DFT results

[HSE06@PBE] 3R-MoS2 (R3m), sheet, 3 layers (remark: doubtful: the step to a band edge, which was taken from another method's bands, may not hold here): theoretical minimum direct band gap = 2.208 eV
[hybrid DFT (HSE06)] TiZrBa2O6 (Fm-3m, no. 225), neutral Ba-site vacancy, cell size N_atoms = 30 (remark: doubtful): net μ_spin per cell = 2 μ_B
[DFT (PBEsol)] TiCo (Pm-3m, no. 221): DOS within ~0.2 eV of EF = 1.172 states/eV per atom, avg. Fermi velocity vF = 3.252 10⁵ m/s
[DFT (PBEsol)] TiSi(100) (Cmmm, no. 65), t_film = 5.4 Å: surface energy = 1.81 J/m²
[DFT (PBEsol)] VAu4 (I4/m), (110) surface, 4.6 Å film: DOS within ~0.2 eV of EF = 0.933 states/eV per atom, spin polarization near EF = 65.40 %, largest local spin magnetic moment μ_spin = 2.359 μ_B
[DFT (PBE)] CuPt-ordered In0.5Ga0.5Sb, neutral In-site vacancy, 28-atom host supercell, chemical potentials taken from the elemental phases (remark: doubtful): defect formation enthalpy ΔHf = 2.11 eV
[rev-vdW-DF2] alpha-SnSe (Pnma), sheet, 2 layers (remark: doubtful): hole effective mass (harmonic mean over directions) = 0.191 m_e
[WC] WZnO4(010) (P2/c, no. 13), t_film = 11.4 Å (remark: doubtful: it includes the strain energy of another functional's geometry): surface energy = 0.38 J/m²
[DFT (LDA)] InPd2As (Pmn21, no. 31): atomic volume = 17.0 Å³/atom
[DFT (PBE)] ordered Ge0.625Si0.375 (P3m1, no. 156), neutral Si-site vacancy (site 2 of 3), cell size N_atoms = 32: average outward displacement of the defect's nearest neighbors = -0.118 Å, maximum host-atom displacement = 0.509 Å
[SevenNet-l3i5+D3(BJ) (machine-learned potential)] ordered Hf0.5Zr0.5O2 (Pc, no. 7): atomic volume = 11.4 Å³/atom
[DFT (PBEsol)] Li3SbS3 (R-3, no. 148), neutral H interstitial, cell size N_atoms = 28: theoretical largest energy gap near the Fermi level = 1.171 eV, theoretical energy separation between the highest filled and lowest empty states = 0.125 eV